compound  space group  system  functional  remark  result
the aqueous cleavage of the Si-N bond of SiF3-N(SiH3)2 (a cluster model of silicon nitride) by water  -  no further explicit waters, etchant at 1 mol/L, associative path  ωB97M-V/SMD//B3LYP-D4  this method missed its lab check; ωB97M-V's Si-N barriers are far below those from measured etch rates  overall free-energy barrier ΔG‡ (25 °C, largest climb from the reactants or any earlier minimum) 113.9 kJ/mol; per-bond log10 TST rate (rate in s⁻¹) in water alone at T = 25 °C -7.2
interstitial C at the Si-terminated CoSi2(111)/Ta-terminated WC-type TaN(0001) coincidence interface  -  A = 0.86 nm² per solute, coincidence lattice of 7:12 surface meshes, azimuthal rotation 10.9°, TaN strained by -2.2% and -2.2%  RPBE  the same calculation in r2SCAN missed its lab check; an idealized interface, with no sites tried inside the TaN; it's nearly two separate defects in one place; the conductor would break within itself first  Rice-Wang embrittlement energy per solute atom, signed negative for embrittlers and positive for cohesion enhancers, solute ending up on the CoSi2 fracture surface 0.77 eV
freestanding rutile-type TiO2 (P42/mnm) nanosheet with (110) faces and a thickness of 6 cation layers  -  unpassivated slab, 2×1 in-plane supercell, 2 Sc in place of Ti and 1 missing O per 38 Å², dopants in the second cation plane  LDA on r2SCAN+rVV10 geometries  the same calculation in r2SCAN+rVV10 missed its lab check  E_seg (vs. film center, < 0 favorable) -0.268 eV per Sc
cubic Y2O3  -  H-Al pair (H_i–Al_Y), charge +2, spin 1/2, on the Y site with 6 O at a mean 2.28 Å, about C1 symmetry, nucleus: Y with 6 O at 2.23 to 2.37 Å, 2.25 Å from the atom with the most spin  r2SCAN on HSE06 geometries  -  site spin magnetisation (Voronoi-cell integration) -0.013 electrons
reaction H2O* + O* → 2 OH* on Al/Co-terminated CoAl(110) precovered with 6.6 AlCl per nm²  -  A = 0.91 nm²  RPBE//rev-vdW-DF2  -  reverse activation energy relative to the separately adsorbed products 0.47 eV; transition-state destabilization relative to the clean surface, both energies referenced to the gas (positive = less stable) 0.69 eV
MoO2Cl2 adsorbed on Mo(110) precovered with 10.7 CO per nm²  -  1.12 nm² cell  rev-vdW-DF2  this method missed its lab check on clean surfaces; it may split as it lands  Ead (negative = bound) -1.37 eV; change in adsorption energy relative to the clean surface (positive = weaker binding) 3.62 eV
CH4 adsorbed on hydroxylated MgO(111), with 13.1 bridging OH per nm²  -  coverage 1.09 per nm², intact  rev-vdW-DF2//r2SCAN+rVV10  not checked against measurements  energy of adsorption, negative when adsorption is favorable -0.11 eV
rhombohedral LaAlO3  R-3c  N on O's site, net spin 0 μB at charge +3 and 1 μB at charge +2, in a metastable form at charge +3  HISS  a lower electronic state was found; one charge is never the lowest (negative U); the carrier changes its orbital on the way; one vibration describes it poorly; such barriers missed their lab check, and real ones can be far lower  classical hole capture barrier at charge +2 from the configuration coordinate diagram 0.33 eV
InGaZnO4  P2/m  Li-Hf pair (Li_Zn–Hf_In), Ga and Zn ordered in rows, charge +1, spin 1/2, on the In site with 6 O at a mean 2.19 Å, about C1 symmetry, nucleus: Hf with 7 O at 2.05 to 2.36 Å, part of the defect, 4.34 Å from the atom with the most spin  r2SCAN on HSE06 geometries  the isotropic part lacks core polarization  isotropic component of the ¹⁷⁷Hf hyperfine tensor -1.69 MHz; ¹⁷⁷Hf dipolar HFC A_dip (A∥ = A_iso + 2A_dip) 0.12 MHz
clean TiN(100) surface  -  surface Ti atom (bonded to 5 N, and to Cl of the adsorbate; 0.1 Å below the adsorbate-free surface's top heavy atom; one of 2 alike) beside reacted SiMe2Cl2 (split into C2H6ClSi (on Ti) and Cl (on Ti)), surface coverage 0.86 nm⁻²  RPBE ΔSCF on r2SCAN+rVV10 geometries  its lab check passed, but had no case like this; its calibration, in a metal, may not carry over; other products may be lower  BE(Ti 2p3/2) relative to the Fermi edge with single-line experimental calibration 454.95 eV
gas-phase dissociative ionization e⁻ + BMe2(NMe2) → BMe2 + NMe2⁺ (rearranged) + 2 e⁻  -  -  PBE0-D3(BJ)//ωB97X-D3(BJ)  not checked against measurements  thermodynamic energy threshold E_thr at 0 K 10.97 eV
bare (100) face of Si0.5Ge0.5 reconstructed into a p(2×2) pattern of tilted dimers  -  recoil ejection of Ge from the surface, kick along the outward normal to Ge, 3 Ge-Ge and 1 Ge-Si bonds to the surface, 1.50 Å below the highest atom, 1.22 nm² cell at 0 K  r²SCAN  Bader's method divides the host's own bonds unreliably  net atomic charge from Bader analysis of the Ge atom about to be kicked -0.13 e; average Bader charge on the bonded Ge neighbours prior to recoil -0.07 e; average Bader charge on the bonded Si neighbours prior to recoil 0.03 e